DFT results

Calculations on Fe₃Nb₂Sn [P6₃/mmc] with r2SCAN meta-GGA yield a reflectance (450 nm) of 51 %, a reflectance (550 nm) of 55 %, a reflectance (633 nm) of 54 % and a reflectance (650 nm) of 54 %.

Calculations on CaCuF₆ [R-3m] with r2SCAN meta-GGA yield a reflectance (450 nm) of 25 %, a reflectance (550 nm) of 22 %, a reflectance (633 nm) of 15 % and a reflectance (650 nm) of 15 %.

With r2SCAN meta-GGA, we obtain for AgAl₁₂Ga₃ [P4/mmm] a reflectance (450 nm) of 92 %, a reflectance (550 nm) of 93 %, a reflectance (633 nm) of 93 % and a reflectance (650 nm) of 93 %.

With r2SCAN meta-GGA, we obtain for CoMn₂Mo [Fm-3m] a reflectance (450 nm) of 58 %, a reflectance (550 nm) of 55 %, a reflectance (633 nm) of 60 % and a reflectance (650 nm) of 61 %.

Calculations on PrP2 [P21/c] with r2SCAN meta-GGA yield a reflectance (450 nm) of 41 %, a reflectance (550 nm) of 40 %, a reflectance (633 nm) of 42 % and a reflectance (650 nm) of 42 %.

With r2SCAN meta-GGA, we obtain for OP₃Se₄Y₈ [R-3m] a reflectance (450 nm) of 21 %, a reflectance (550 nm) of 14 %, a reflectance (633 nm) of 36 % and a reflectance (650 nm) of 41 %.

With r2SCAN meta-GGA, we obtain for Bi₂InO₆ [P321] a reflectance (450 nm) of 19 %, a reflectance (550 nm) of 15 %, a reflectance (633 nm) of 23 % and a reflectance (650 nm) of 24 %.

Calculations on BiTe [P-3m1] with r2SCAN+rVV10 yield a reflectance (450 nm) of 75 %, a reflectance (550 nm) of 71 %, a reflectance (633 nm) of 66 % and a reflectance (650 nm) of 65 %.

Calculations on B2 GdRh with r2SCAN meta-GGA yield a reflectance (450 nm) of 42 %, a reflectance (550 nm) of 41 %, a reflectance (633 nm) of 50 % and a reflectance (650 nm) of 52 %.

With r2SCAN meta-GGA, we obtain for GaIn₂Sr [P4/nmm] a reflectance (450 nm) of 65 %, a reflectance (550 nm) of 61 %, a reflectance (633 nm) of 64 % and a reflectance (650 nm) of 64 %.

With r2SCAN meta-GGA, we obtain for ordered Ta₀.₅Nb₀.₅Au₂ [Cmmm] a reflectance (450 nm) of 50 %, a reflectance (550 nm) of 47 %, a reflectance (633 nm) of 64 % and a reflectance (650 nm) of 66 %.

With r2SCAN meta-GGA, we obtain for ordered In₀.₅Ga₀.₅Sn₃ [P4/mmm] a reflectance (450 nm) of 87 %, a reflectance (550 nm) of 87 %, a reflectance (633 nm) of 83 % and a reflectance (650 nm) of 83 %.

Calculations on WFe4Al [F-43m] with r2SCAN meta-GGA yield a reflectance (450 nm) of 61 %, a reflectance (550 nm) of 58 %, a reflectance (633 nm) of 58 % and a reflectance (650 nm) of 59 %.

With r2SCAN meta-GGA, we obtain for VNiRuIr [Pmmm] a reflectance (450 nm) of 68 %, a reflectance (550 nm) of 72 %, a reflectance (633 nm) of 72 % and a reflectance (650 nm) of 72 %.

Calculations on Ge₂LaZn₂ [P4/nmm] with r2SCAN meta-GGA yield a reflectance (450 nm) of 58 %, a reflectance (550 nm) of 59 %, a reflectance (633 nm) of 60 % and a reflectance (650 nm) of 60 %.

With r2SCAN meta-GGA, we obtain for Ca2Mg3Ag2 [C2/m] a reflectance (450 nm) of 73 %, a reflectance (550 nm) of 77 %, a reflectance (633 nm) of 76 % and a reflectance (650 nm) of 77 %.

Calculations on rocksalt NZr with r2SCAN meta-GGA yield a reflectance (450 nm) of 82 %, a reflectance (550 nm) of 93 %, a reflectance (633 nm) of 95 % and a reflectance (650 nm) of 96 %.

Calculations on AsCoPd₅ [P4/mmm] with r2SCAN meta-GGA yield a reflectance (450 nm) of 60 %, a reflectance (550 nm) of 61 %, a reflectance (633 nm) of 60 % and a reflectance (650 nm) of 60 %.

Calculations on GeNb₁₄W [Cmmm] with r2SCAN meta-GGA yield a reflectance (450 nm) of 54 %, a reflectance (550 nm) of 59 %, a reflectance (633 nm) of 62 % and a reflectance (650 nm) of 62 %.

Calculations on Li3N-type NNa₃ with r2SCAN meta-GGA yield a reflectance (450 nm) of 36 %, a reflectance (550 nm) of 22 %, a reflectance (633 nm) of 22 % and a reflectance (650 nm) of 22 %.

Calculations on AsLa₂Pt₄Sb₃ [P-4m2] with r2SCAN meta-GGA yield a reflectance (450 nm) of 48 %, a reflectance (550 nm) of 49 %, a reflectance (633 nm) of 48 % and a reflectance (650 nm) of 48 %.

Calculations on Sc7Ga3N2 [Cmmm] with r2SCAN meta-GGA yield a reflectance (450 nm) of 49 %, a reflectance (550 nm) of 50 %, a reflectance (633 nm) of 51 % and a reflectance (650 nm) of 52 %.

Calculations on PtZn₈ [I4/mmm] with r2SCAN meta-GGA yield a reflectance (450 nm) of 73 %, a reflectance (550 nm) of 77 %, a reflectance (633 nm) of 79 % and a reflectance (650 nm) of 79 %.

Calculations on La4Ni3C5 [C2/m] with r2SCAN meta-GGA yield a reflectance (450 nm) of 40 %, a reflectance (550 nm) of 45 %, a reflectance (633 nm) of 47 % and a reflectance (650 nm) of 48 %.